DFT results

## Si(001)-(2×1):H surface, apart from the reacting sites, reaction GeH4(g) → GeH3* + H* (dissociative adsorption) at the two atoms of one dimer (bare Si and bare Si), 2.36 nm² simulation cell
transition-state theory on HSE06-D3(BJ)//r2SCAN+rVV10 results
remark: r2SCAN+rVV10 missed its lab check on barriers
log10 of the rate of crossing the barrier in s⁻¹ (from the gas at 1 Torr, per free site, 400 °C): 3.4
log10 of the rate of crossing the barrier in s⁻¹ (from the gas at 1 Torr, per free site, 600 °C): 3.3
log10 of the rate of crossing the barrier in s⁻¹ (from the gas at 1 Torr, per free site, 800 °C): 3.3
log10 of the rate of crossing the barrier in s⁻¹ (from the gas at 1 Torr, per free site, 1000 °C): 3.3
log10 of the rate constant of crossing the barrier in s⁻¹ (from the adsorbed state, 400 °C): 10.0
log10 of the rate constant of crossing the barrier in s⁻¹ (from the adsorbed state, 600 °C): 10.5